Simulation summary

Formula; Symmetry; Theory; Result
monoclinic NH₄ScAs₂O₇; No. 14; r2SCAN; "N–H nearest-neighbor distance 1.02 Å; As–O nearest-neighbor distance 1.64 Å; Sc–O nearest-neighbor distance 2.03 Å"
K4SrSi3O9; Ama2; r2SCAN; "Si–O nearest-neighbor distance 1.59 Å; Sr–O nearest-neighbor distance 2.39 Å; K–O nearest-neighbor distance 2.57 Å"
Sr2GaRhO5; Cmc21; r2SCAN; "Ga–O nearest-neighbor distance 1.82 Å; Rh–O nearest-neighbor distance 2.05 Å; Sr–O nearest-neighbor distance 2.39 Å"
tetragonal Li₆CuF₈; No. 139; r2SCAN; "Cu–F nearest-neighbor distance 1.91 Å; Li–F nearest-neighbor distance 2.00 Å"
C8H6BrNO3; P-1; r²SCAN+rVV10; "C–H nearest-neighbor distance 1.08 Å; C–O nearest-neighbor distance 1.21 Å; O–N nearest-neighbor distance 1.22 Å; d_NN(C–C) 1.38 Å; C–Br nearest-neighbor distance 1.93 Å"
hexagonal ZrTiB₄; No. 191; r2SCAN; "d_NN(B–B) 1.79 Å; Ti–B nearest-neighbor distance 2.39 Å; Zr–B nearest-neighbor distance 2.54 Å"
Cu3Ag; Pmma; r2SCAN; "d_NN(Cu–Cu) 2.50 Å; Cu–Ag nearest-neighbor distance 2.64 Å"
trigonal RbKNpBr₆; No. 163; r²SCAN+rVV10; "Np–Br nearest-neighbor distance 2.77 Å; K–Br nearest-neighbor distance 3.26 Å; Rb–Br nearest-neighbor distance 3.38 Å"